Simulation summary

Q: What does r²SCAN+rVV10 give for an inhibitor layer of trimethoxy(phenyl)silane (bound by SiPh(OMe)3 + H* → SiC8H11O2* + CH4O) on amorphous SiO2 with 4.1 OH per 100 Å² of surface (1.45 nm² slab cell, inhibitor loading 0.7 molecules/nm²) (remark: one patch of a glass that a learned potential made; the slab has a lower form; this layer may not form)?
A: The fraction of the surface covered by the molecules' van der Waals spheres is 0.32, the diameter of the widest opening is 8.3 Å and the mean height of the molecules' top atoms above the surface is 4.9 Å.

Task: estimate the optB88-vdW//rev-vdW-DF2 result for a (210)-oriented surface of cubic ruthenium monosilicide in Pm-3m (outer planes as cut: Ru/Si/Ru/Si at depths of 0.0/0.7/1.3/2.0 Å) (remark: not checked against measurements).
Answer: surface energy (at mid-range chemical potentials) 2.2 J/m2

Q: What does RPBE//rev-vdW-DF2 give for adsorbed Si atom on Mo(321) (remark: the same calculation in rev-vdW-DF2 missed its lab check)?
A: The formation energy (against SiH4(g) and H2(g)) is -1.51 eV.

Task: estimate the r²SCAN+rVV10 result for Sr-substituted polar orthorhombic HfO2 with Sr on 6.25% of cation sites and 3.12% of the O sites vacant to compensate it (biaxially strained (0%) (001) film, one Hf30Sr2O62 special quasi-random supercell, monodomain state, direction 1 the long axis and direction 3 the polar axis, with P measured from fluorite) (remark: not checked against measurements).
Answer: elastic constant C44 92 GPa, elastic constant C55 82 GPa and elastic constant C66 113 GPa